Simulation summary

Heusler Co<sub>2</sub>TiGe (110) | RPBE (remark: on (110), N next to Ti, H to Co and Ti) | RPBE energy barrier for dissociative chemisorption of NH<sub>3</sub>(g): 0.03 eV | RPBE activation energy for NH<sub>3</sub>* dissociation: 0.88 eV | RPBE energy of the NH<sub>3</sub> dissociation transition state relative to the gas-phase molecule and clean surface: 0.03 eV
orthorhombic scandium zirconium nitride Sc<sub>4</sub>ZrN<sub>5</sub> (010) [Immm, No. 71] | RPBE (remark: on (010), N next to Sc, H to N and Sc) | RPBE energy barrier for dissociative chemisorption of NH<sub>3</sub>(g): 0.29 eV | RPBE activation energy for NH<sub>3</sub>* dissociation: 0.68 eV | RPBE energy of the NH<sub>3</sub> dissociation transition state relative to the gas-phase molecule and clean surface: 0.291 eV
tetragonal intermetallic Gd<sub>2</sub>Hg (110) [I4/mmm, No. 139] | RPBE (remark: on (110), next to Gd) | RPBE energy barrier for dissociative chemisorption of NH<sub>3</sub>(g): 0.28 eV | RPBE activation energy for NH<sub>3</sub>* dissociation: 0.87 eV | RPBE energy of the NH<sub>3</sub> dissociation transition state relative to the gas-phase molecule and clean surface: 0.28 eV | RPBE dissociative adsorption energy of NH<sub>3</sub> (adjacent fragments): -1.67 eV
MoSb2Se [P21/c], (001) surface | RPBE (remark: on the Sb side of (001), next to Sb) | RPBE energy barrier for dissociative chemisorption of NH<sub>3</sub>(g): 1.08 eV | RPBE energy of the NH<sub>3</sub> dissociation transition state relative to the gas-phase molecule and clean surface: 1.079 eV | RPBE dissociative adsorption energy of NH<sub>3</sub> (adjacent fragments): 0.42 eV